Computed values

In5CP3N (space group Cm) / PBEsol / enthalpy of formation 0.4 eV atom⁻¹
monoclinic Ca1 Ga2 Mg5 (space group C2/m, #12) / PBEsol / electronic density of states near the Fermi level (within about 0.4 eV) 0.388 states/eV per atom